DFT results

Formula	Case	Theory	Remark	Result
Co diffusion along the coincidence interface of Cu(111) with N-terminated wurtzite AlN(000-1)	13:9 coincidence cell, rotation angle 13.9°, AlN strained by -2.2% and -2.2%	DFT (r2SCAN)	this method missed its lab check; an idealized interface; the cell's two interfaces act on each other across the thin layer	segregation energy relative to the most stable site in bulk Cu (negative = favourable) -0.27 eV
Ta-decorated Σ13 [001](510) symmetrical tilt boundary in fcc copper	segregant areal density 1.02 nm^-2	DFT (r2SCAN)	this method missed its lab check	lowest segregation energy E_seg,min with respect to the most stable solute site in bulk Cu (negative if bound) -1.10 eV